First-principles data

- α-cristobalite SiO2(101) with 4.9 single silanols per nm², band of the bend of OH bonded to Si (mixed with the Si-O stretch of OH bonded to Si; motion of the slab's own bonds; the lower in wavenumber of 2 such; one mode per cell) at the reacting site before the step O-SiMe3* + SiCl4 → O-SiCl3* + SiMe3Cl (earlier: SiMe3(NMe2) binds at O-H and loses NMe2 as HNMe2), 1.6 nm² cell: PBEsol (remark: such values missed their lab check in r2SCAN+rVV10) ν̃_harm 874 cm-1
- β-Si3N4(0001) with surface densities of 6.0 nm⁻² for NH2 and 6.0 nm⁻² for NH, band of the symmetric N-H stretch of weakly hydrogen-bonded NH2 bonded to Si (one mode per cell) at the reacting site before the step N-H* + B2H6 → N-B2H5* + H2, in-plane cell area of 1.5 nm²: r2SCAN+rVV10 (remark: such values missed their lab check in r2SCAN+rVV10) ν̃_harm 3499 cm-1, harmonic vibrational frequency upon H-to-D isotopic substitution 2529 cm-1
- AlN(10-10) with 1 ML NH2 atop surface Al and 1 ML H atop surface N (one per site), band of the bend of NH bonded to three Al (4 modes per cell) at the reacting site before the step N-H* + HfCl4 → N-HfCl3* + HCl, in-plane cell area of 0.9 nm²: r2SCAN+rVV10 ω_harm (intensity-weighted mean) 962 cm-1, harmonic vibrational frequency upon H-to-D isotopic substitution 764 cm-1
- hydroxylated m-HfO2(-111) with 2.3 terminal and 2.3 bridging OH groups per nm², band of the Hf-O stretch of OH bonded to two Hf (mixed with the antisymmetric Hf-O stretch of O bonded to four Hf; antisymmetric Hf-O stretch of O bonded to C and two Hf; one mode per cell) at the reacting site after the step O-H* + Hf(OMe)4 → O-Hf(OMe)3* + MeOH, in-plane cell area of 1.3 nm²: rev-vdW-DF2 (remark: such values missed their lab check in r2SCAN+rVV10; the product may have lower forms; less sure, as it couples to atoms that were held) ν̃_harm 493 cm-1
- (111) face of silicon with one hydrogen atom chemisorbed on each outermost atom, band of the torsion of CH3 bonded to N (mixed with the Hf-N stretch of N bonded to two C and Hf; torsion of CH3 bonded to C; one mode per cell) at the reacting site after the step Si-H* + Hf(NEtMe)4 → Si-Hf(NEtMe)3* + HNEtMe, in-plane cell area of 1.2 nm²: rev-vdW-DF2 (remark: the product may have lower forms) ν̃_harm 293 cm-1
- bare ruthenium (0001) substrate, band of the wag of CH2 bonded to O and Ru (one mode per cell) at the reacting site after the step OMe* → H2C=O* + H* (earlier: OMe is adsorbed alone), in-plane cell area of 1.0 nm²: PBEsol (remark: such values missed their lab check in r2SCAN+rVV10; the product may have lower forms) ν̃_harm 1088 cm-1
- α-Al2O3(0001) (hydroxylated, bridging OH: 15.3 nm⁻²), band of the bend of OH bonded to two Al (mixed with the rock of CH3 bonded to Si; the 3rd highest in wavenumber of 3 such; 5 modes per cell) at the reacting site before the step O-SiMe3* + Al2Me6 → O-Al2Me5* + SiMe4 (earlier: SiMe3(NMe2) binds at O-H and loses NMe2 as HNMe2), in-plane cell area of 1.4 nm²: PBEsol (remark: such values missed their lab check in r2SCAN+rVV10) ω_harm (intensity-weighted mean) 794 cm-1
- amorphous InGaZnO4 surface with 6.9 OH groups per nm², band of the O-H stretch of OH bonded to Ga (one mode per cell) at the reacting site before the step O-Si(SiCl3)Cl2* + H2O → O-Si(SiCl3)Cl(OH)* + HCl (earlier: Si2Cl6 binds at O-H and loses Cl as HCl; SiCl3 = trichlorosilyl), in-plane cell area of 1.2 nm²: PBEsol (remark: such values missed their lab check in r2SCAN+rVV10; one small patch, and a learned potential made the glass) ν̃_harm 3694 cm-1
- bare molybdenum (110) substrate, band of the antisymmetric deformation of CH3 bonded to N (the lower in wavenumber of 2 such; 2 modes per cell) at the reacting site after the step SiMe3(NMe2) → SiMe3* + NMe2*, in-plane cell area of 1.1 nm²: r2SCAN+rVV10 (remark: such values missed their lab check in r2SCAN+rVV10; the product may have lower forms) ω_harm (intensity-weighted mean) 1383 cm-1, harmonic vibrational frequency upon H-to-D isotopic substitution 992 cm-1
- ZB InP, complex formed by an oxygen atom occupying a phosphorus lattice site and an oxygen atom occupying a phosphorus lattice site, charge +2, C2v symmetry, local vibrational mode: the highest of 6, shared by the defect's O and O: HSE06 at r2SCAN's lattice (remark: the structure may be metastable in r2SCAN) vibrational wavenumber in the harmonic approximation using a cell with 64 sites and a single k point 434 cm-1